DFT results

* HfRh (Pm-3m, No. 221): hybrid DFT (HSE06) local spin moment on Rh 0.00 μ_B
* Rh2Si (Pnma, No. 62): DFT (r2SCAN) local spin moment on Rh 0.00 μ_B
* B2 HoRh: PBE0 (remark: 4f moments left out) local spin moment on Rh 0.00 μ_B
* B2 YRh (Pm-3m, No. 221): r2SCAN0 local spin moment on Rh 0.54 μ_B
* pyrite-type rhodium diselenide (Pa-3, No. 205): DFT (r2SCAN) local spin moment on Rh 0.00 μ_B
* Rh2FeSn (I4/mmm): rev-vdW-DF2 local spin moment on Rh 0.38 μ_B, local spin moment on Fe 3.10 μ_B
* Heusler Rh2MnSn (Fm-3m): vdW-DF3-opt2 local spin moment on Rh 0.00 μ_B, local spin moment on Mn 3.68 μ_B
* full-Heusler Rh2MnGe: revPBE+D3 local spin moment on Rh 0.00 μ_B, local spin moment on Mn 3.49 μ_B